DFT results

* B11 TiAg (P4/nmm, tetragonal), +0.75% uniaxial deformation along [100]: TPSS density of states within about 0.2 eV of the Fermi energy 0.443 states/eV per atom, mean Fermi velocity ⟨vF⟩ 4.168 10⁵ m/s, energy relative to the unstrained structure 0.446 meV/atom, uniaxial stress (tension positive) 1.196 GPa
* AgNi4In (P-6m2), on the lattice of AgCu4In: PBEsol (remark: doubtful) density of states within about 0.2 eV of the Fermi energy 0.956 states/eV per atom
* orthorhombic Nb2Mo5 (Fmmm, orthorhombic): PBE density of states within about 0.2 eV of the Fermi energy 0.535 states/eV per atom
* Nb2CS2, 2D form, uniaxial Δa/a0 = +3% at fixed transverse dimensions, with a the shortest lattice vector: PBE density of states within about 0.2 eV of the Fermi energy 0.300 states/eV per atom
* tetragonal yttrium nickel borocarbide (I4/mmm, tetragonal), under biaxial strain of +1% in the (001) plane: r2SCAN density of states within about 0.2 eV of the Fermi energy 0.457 states/eV per atom
* In2AuGaP4 (Pmm2), +1.2% biaxial strain in the (100) plane: LDA density of states within about 0.2 eV of the Fermi energy 0.373 states/eV per atom
* Sn2GePb5 (Pmm2), +3% biaxial strain in the (001) plane: r2SCAN density of states within about 0.2 eV of the Fermi energy 0.196 states/eV per atom
* hexagonal dinickel silicide (P6_3/mmc, hexagonal), with the lattice vectors of Ni2Ge: PBEsol density of states within about 0.2 eV of the Fermi energy 0.603 states/eV per atom, highest spin moment of any atom 0.000 μB
* trigonal PdAu2Sn (P3m1, trigonal), external pressure of 8 GPa: revTPSS density of states within about 0.2 eV of the Fermi energy 0.311 states/eV per atom
* rhombohedral ReSSe (R3m, rhombohedral): LAK density of states within about 0.2 eV of the Fermi energy 0.879 states/eV per atom, mean Fermi velocity ⟨vF⟩ 2.609 10⁵ m/s
* hexagonal LaAg2 (P6/mmm, hexagonal): LDA density of states within about 0.2 eV of the Fermi energy 0.831 states/eV per atom, mean Fermi velocity ⟨vF⟩ 4.289 10⁵ m/s
* trigonal Ge2SiC (P3m1, trigonal), under biaxial strain of -1.5% in the (0001) plane: PBE (remark: doubtful) density of states within about 0.2 eV of the Fermi energy 0.163 states/eV per atom